DFT results

Si vacancy with added H near the interface of amorphous SiO₂ on amorphous InGaZnO₄, 1.8 Å into the a-SiO₂ from interface 1; HISS (remark: one site in one model; one charge is only metastable; the passivant doesn't stay bonded at the defect; the defect moves or rebonds away from this site; includes a wider rearrangement of the stack; an unsure charge correction; the same calculation in HSE06 missed its lab check); (-1/-2) charge transition level above the a-InGaZnO₄ VBM 3.67 eV
O vacancy with added N near the amorphous Al₂O₃/amorphous InGaZnO₄ interface, 0.6 Å into the a-Al₂O₃ from interface 1; HSE06 (remark: one site in one model; a metastable level; the defect moves or rebonds away from this site; includes a wider rearrangement of the stack; its depth differs with its charge; this method missed its lab check); (+3/+2) charge transition level above the a-InGaZnO₄ VBM 1.64 eV